{"compound": "(101)-oriented α-cristobalite SiO₂ with a single-silanol surface concentration of 4.9 × 10¹⁴ cm⁻²", "system": "C atom (in C12H16HfN; bonded to H, 2 C and Hf; one of 8 alike) of the adsorbed product of the step O-Hf(MeCp)2(OMe)* + NH3 → O-Hf(MeCp)2(NH2)* + MeOH (earlier: Hf(MeCp)2Me(OMe) binds at O-H and loses Me as CH4), adsorbed at an areal density of 0.61/nm²", "method": "r2SCAN ΔSCF on r2SCAN+rVV10 geometries", "remark": "not checked against measurements; the product may have lower forms", "core-level C 1s binding-energy shift (relative to C bonded to H, 2 C and Hf in gaseous Hf(MeCp)2Me(OMe), a mean over 4 such atoms) [eV]": 0.37, "initial-state part of the C 1s shift (relative to C bonded to H, 2 C and Hf in gaseous Hf(MeCp)2Me(OMe), a mean over 4 such atoms) [eV]": 0.89, "final-state (screening) part of the C 1s shift (relative to C bonded to H, 2 C and Hf in gaseous Hf(MeCp)2Me(OMe), a mean over 4 such atoms) [eV]": -0.52}